Task: estimate the rev-vdW-DF2 result for ordered GeSe0.5Te0.5 (P21/m, #11).
Answer: mean spacing of the layers 11.71 Å

Task: estimate the r2SCAN+D3(BJ) result for Ga2 In1 Se3 (Cm, #8).
Answer: mean spacing of the layers 8.198 Å

Q: What does PBE+D3(BJ) give for PdTaNbS6 (Cm)?
A: The mean spacing of the layers is 5.680 Å.

Task: estimate the PBE+D3(BJ) result for SnSSe (C2/m).
Answer: mean spacing of the layers 5.944 Å

Task: estimate the PBE+D3(BJ) result for WSSe (Cm).
Answer: mean spacing of the layers 6.256 Å

Q: What does PBE+D3(BJ) give for Mo2 Re1 S5 Se1 (Cm, #8)?
A: The mean spacing of the layers is 6.043 Å.